Computed values

Compound & Symmetry & Case & Theory & Remark & Result & experiment \\
\hline
In$_2$ScKBr$_6$ & No. 146 & - & hybrid DFT (HSE06) & without LO-TO splitting & highest Γ-point phonon frequency 226 cm^-1 & - \\
AlGa$_3$N$_4$ & No. 160 & - & PET-OMAD-S+D3(BJ) (machine-learned potential) & - & V/N 11.0 Å³/atom & - \\
PdSe$_2$ & No. 14 & at 1 GPa & DFT-PBEsol & doubtful: the cell's symmetry or starting geometry may have kept it from a lower structure & lattice parameter a 4.003 angstrom; b lattice parameter 5.791 angstrom; unit-cell parameter c 5.911 angstrom; mass density 7.253 g cm⁻³; mean distance to the closest neighbouring atom 2.444 angstrom; shortest Se nearest-neighbour distance 2.435 angstrom & PdSe2 (distorted pyrite-type orthorhombic, Pbca) at ambient pressure: density = 6.77 g/cm³ \\
SrBa$_3$Si$_2$S$_8$ & No. 5 & - & DFT (r2SCAN) & - & mass density 3.468 g cm⁻³; mean distance to the closest neighbouring atom 2.380 angstrom; lattice parameter a 10.48 angstrom; b lattice parameter 7.484 angstrom; unit-cell parameter c 9.918 angstrom; β angle of the conventional unit cell 91.21 degrees & - \\
spinel V$_2$CdO$_4$ & - & - & DFT-PBEsol & not the ground state & ΔH$_f$ -1.92 eV per atom & - \\
Si$_4$GeSn$_3$ & No. 3 & +2.4% uniaxial strain along [001], other dimensions held & hybrid DFT (HSE06) & - & E(ε) − E(0) 5.106 meV per atom; stress along the uniaxial loading direction (positive for tension) 2.650 GPa & - \\
rock-salt MgSe & Fm-3m & -2.25% uniaxial strain along [111], other dimensions held & GLLB-SC & - & calculated minimum vertical band gap 4.527 eV & unstrained MgSe (zincblende, F-43m): band gap = 4.0 eV \\
SnPd$_2$La$_2$As & No. 187 & - & DFT-PBEsol & - & elastic constant C$_{33}$ 90.94 GPa; elastic constant C$_{44}$ 35.45 GPa; unscreened plasma energy averaged over polarisation directions 2.957 eV; unscreened plasma energy in the basal plane 3.267 eV; bare c-axis plasma frequency ω$_p$,c 2.208 eV; bulk resistivity × MFP, directional mean 24.39 10⁻¹⁶ Ω m² & - \\
ZnAg$_2$SiO$_4$ & No. 7 & +3% biaxial strain in the (001) plane, other dimensions held & revPBE0 & - & calculated E$_{gap}$ 3.01 eV & - \\
OsP$_4$ & No. 20 & - & DFT (r2SCAN) & without LO-TO splitting & highest Γ-point phonon frequency 541 cm^-1 & - \\
Pt$_5$Rh & No. 65 & -3% biaxial strain in the (010) plane & MACE-MPA-0 (machine-learned potential) & - & V/N 15.2 Å³/atom & - \\
Sc$_4$PAsBi$_2$ & No. 10 & at 0.5 GPa & HSEsol+SOC & - & calculated E$_{gap}$ 0.00 eV & - \\
Ta2Si & I4/mcm & - & DFT-PBEsol & - & V/N 15.8 Å³/atom & - \\
C$_2$F$_6$O$_3$ & No. 2 & at 1.5 GPa & PET-OMat-S+D3(BJ) (machine-learned potential) & - & lowest q = 0 optical phonon frequency ν$_{opt}$ (minus sign if imaginary) 41.22 cm^-1 & - \\
CdSnSe$_2$ & No. 186 & - & rev-vdW-DF2 & - & lowest q = 0 optical phonon frequency ν$_{opt}$ (minus sign if imaginary) 16.40 cm^-1 & - \\
Ga5N4Sb & Imm2 & on the lattice of Ga5N4As & hybrid DFT (HSE06) & - & electronic density of states near the Fermi level (within about 0.2 eV) 0.071 states/eV per atom & - \\
SnGa$_2$Ag$_4$Sr$_2$Si & No. 5 & - & DFT-PBEsol & doubtful: it relaxed to a cell whose proportions differ from the given one's by over 8% & electronic density of states near the Fermi level (within about 0.4 eV) 0.407 states/eV per atom; highest Γ-point phonon frequency of the simulation cell 254.5 cm^-1; energy relative to the composition-weighted average of SrAg$_2$GaSn and SrAg$_2$GaSi in their Imm2 forms -3.837 meV per atom & - \\
BiSO$_3$F & No. 11 & - & DFT (r2SCAN) & without LO-TO splitting & highest Γ-point phonon frequency 953 cm^-1 & - \\
brookite TiO2 & Pbca & +1.6% uniaxial strain along [001] & r²SCAN+D3(BJ)-ATM & - & lowest q = 0 optical phonon frequency ν$_{opt}$ (minus sign if imaginary) 121.6 cm^-1; average ε$_∞$ 6.336; long-wavelength refractive index n$_∞$ averaged over polarisation directions 2.517 & unstrained TiO2 (brookite, Pbca): refractive index = 2.6 (at 589 nm, single listed value); unstrained TiO2 (rutile, P42/mnm): electronic permittivity = 7 \\
HfAuMg2 & F-43m & - & vdW-DF3-opt2 & doubtful & average v$_F$ 4.983 10⁵ m/s & - \\
FeNbHf & No. 74 & on the lattice of TaNbFe & LAK & - & calculated E$_{gap}$ 0.00 eV & - \\
PrScSi & I4/mmm & - & PBEsol+SOC & - & electronic density of states near the Fermi level (within about 0.2 eV) 3.165 states/eV per atom; max. atomic spin moment m$_s$ 2.072 μB; maximum absolute m$_{orb}$ over all atomic sites 1.783 μB & - \\
Sr2CaSbCl3 & P4/mmm & - & DFT-PBEsol & - & V/N 32.7 Å³/atom & - \\
InSc$_2$BN$_4$ & No. 160 & - & hybrid DFT (HSE06) & - & calculated minimum vertical band gap 2.290 eV & - \\